Calculated properties

α-gallium nitride, Ge–Mn defect pair (Ge_{Ga}–Mn_{Ga}), charge 0, spin 5/2, about C1 symmetry, nucleus: Ga with 4 N at 1.91 to 1.96 Å, 3.17 Å from the atom with the most spin / HSE06 (remark: the isotropic part lacks core polarization) / isotropic ⁶⁹Ga hyperfine coupling a 8.65 MHz / axial ⁶⁹Ga hyperfine coupling b (A∥ = a + 2b) 0.61 MHz